Computed values

| Formula | Symmetry | System | Functional | Work function [eV] |
|---|---|---|---|---|
| Re2Al | I4/mmm | (110) surface | GGA-PBEsol | 4.8 |
| Mg₆Cu₂In | Immm | (010) slab | LDA | 3.3 |
| PaZrCo | Fddd | (131) slab, spin polarization neglected | r²SCAN | 3.9 |
| Pt6ZnIn | P4/mmm | (111) surface | r²SCAN | 4.9 |
| Er₃Zn₇Ga₄ | C2/m | (010) slab | r²SCAN | 4.3 |
| Ta₂Cu | I4/mmm | (103) slab | r²SCAN | 4.3 |
| CaRu₂As₂ | I4/mmm | (001) slab | r²SCAN | 2.0 |
| Zr₅InPb₃ | P6₃/mcm | (11-20) slab | r²SCAN | 4.0 |